HSE03 gives a (110) film of InAs (about 9 Å thick, with N for the outermost As) (remark: doubtful: the gap is so narrow that the bands may be crossed or inverted) a calculated minimum vertical band gap of 0.098 eV. PET-OMat-S (machine-learned potential) predicts that monoclinic FeMoSi2 (#4) has an E_form of -0.3 eV atom⁻¹. MACE-MPA-0 (machine-learned potential) predicts that cubic Co3Tc (#221) has an atomic volume of 12 Å3/atom. r2SCAN predicts that orthorhombic Pt2SnSi (#31) (remark: doubtful: it includes the strain energy of another functional's geometry) has an E_form of -0.6 eV atom⁻¹. PBEsol predicts that TiTaNbN3 (Pmm2) has an electronic DOS in a window of about ±0.4 eV centered on the Fermi energy of 0.433 states/eV per atom. PBE gives the neutral W vacancy in rhombohedral Li2TiWO6 (#146) (40-atom simulation cell) a mean outward relaxation of the nearest neighbours around the defect of -0.262 Å and a largest displacement magnitude among host-lattice atoms of 1.670 Å. PBEsol predicts that a (010) film of Ca2SnGe (~9 Å thick, indexed on the ordered crystal's axes, outermost Ca replaced by Li) has an average distance from each atom to its closest neighbor of 2.801 Å, a thickness between the outermost atoms of 6.821 Å and a distance from a substituted site to the nearest host atom in the film of 2.743 Å. PBE predicts that substitutional Zn on the Li site in trigonal RbLi2H3 (#164) (1 of 8 replaced) has a substitution energy of 1.7 eV. PBE gives cubic Ba4TiSn3O12 (#229) a static dielectric constant of 45. HSE06@PBE gives a sheet of monoclinic Hf4S3Se5 (#8) (1L) a calculated bandgap of 1.5 eV. HSE06 predicts that half-Heusler ZrPtSn has a calculated largest energy gap near the Fermi level of 1.344 eV and a calculated gap between the highest occupied and lowest unoccupied levels of 1.344 eV. LAK gives the (010) surface of AgCuS (Cmcm) (6.8 Å film) a VBM depth below vacuum of 5.0 eV. PBE gives the (0 1 0) orthorhombic CoCuGeSi surface (#31) (film 5.6 angstroms in thickness) an average distance from each atom to its closest neighbor of 2.349 Å, an extent of the slab's atomic coordinates along the surface normal of 4.889 Å and a minimum interatomic distance of 2.261 Å. PBEsol predicts that trigonal Ga3AsSb2 (#156) has a lattice parameter along the a axis of 4.223 Å and a unit-cell parameter c of 10.33 Å. PBEsol predicts that monoclinic Mg2ZnCd3O6 (#8) has a hole conductivity effective mass (directional harmonic mean) of 0.479 m0 and an E_mix (ref. MgZn2O3 and MgCd2O3, both Cm) of -3.036 meV atom⁻¹. PBE gives the (11-20) trigonal TiCuAl surface (#156) (film 6.9 angstroms in thickness) a calculated bandgap of 0.0 eV. r2SCAN gives a sheet of HfTaSe4 an electronic DOS in a window of about ±0.4 eV centered on the Fermi energy of 0.352 states/eV per atom. HSE06 predicts that trigonal Cs2CoNiCl6 (#164) has a maximum atom-resolved spin moment of 2.676 μB. PBE gives orthorhombic TaNbN2 (#25) an electronic DOS in a window of about ±0.4 eV centered on the Fermi energy of 0.090 states/eV per atom, a VRH shear modulus G of 232.7 GPa, a Young's modulus (Voigt–Reuss–Hill average) of 564.5 GPa and a VRH Poisson's ratio of 0.213. r2SCAN predicts that substitutional Bi on the Sn site in monoclinic SnGe2O6 (#5) (1 of 4 replaced) has a substitution energy of 2.6 eV. PBE gives the (11-20) trigonal GaAlP2 surface (#156) (film 7.8 angstroms in thickness) a γ_surf of 0.7 J/m2. PBE predicts that the (0 0 1) rock-salt rubidium chloride surface (#225) (film 16.7 angstroms in thickness) has a VBM depth below vacuum of 6.0 eV. MACE-MPA-0 (machine-learned potential) predicts that a neutral Bi-on-Se antisite in tetragonal bismuth oxyselenide (#139) (25-atom simulation cell, with respect to the elemental phases) has an energy of formation of 1.9 eV. r2SCAN+rVV10 gives the (1 0 0) tetragonal osmium dioxide surface (#136) (film 4.5 angstroms in thickness) a work function of 5.4 eV. PBE+D3 predicts that monoclinic CaCdCl4 (#12) (remark: without LO-TO splitting) has a highest Γ-point phonon frequency of 253 1/cm. PBE predicts that the (110) surface of GaVS4 (Cmcm) (5.6 Å film) has a VBM depth below vacuum of 4.6 eV. LDA+SOC predicts that the (1 1 1) L12 ScPt3 surface (#221) (film 6.9 angstroms in thickness) has an electronic DOS in a window of about ±0.2 eV centered on the Fermi energy of 0.977 states/eV per atom. PBEsol gives the (1 1 0) thortveitite-type scandium disilicate surface (film 5.1 angstroms in thickness) a γ_surf of 1.0 J/m2. PET-MAD-S 1.6 (machine-learned potential) predicts that a neutral In-on-Ga antisite in trigonal InGaAlAs3 (#156) (24-atom simulation cell, with respect to the elemental phases) has an energy of formation of 0.1 eV. PET-OMat-S (machine-learned potential) gives substitutional S on the Sb site (site 3 of 6) in monoclinic Ga7AsSb6 (#8) (1 of 18 replaced) a substitution energy of -0.3 eV. PBEsol predicts that the (1 0 0) monoclinic NiCu surface (#12) (film 4.0 angstroms in thickness) has an average distance from each atom to its closest neighbor of 2.422 Å, an extent of the slab's atomic coordinates along the surface normal of 2.085 Å and a minimum interatomic distance of 2.368 Å. PBE predicts that the neutral N vacancy (site 2 of 2) in hexagonal InGa3N4 (#186) (32-atom simulation cell) (remark: doubtful) has a total spin magnetic moment of the cell of 0.121 μB and a maximum atom-resolved spin moment of 0.016 μB.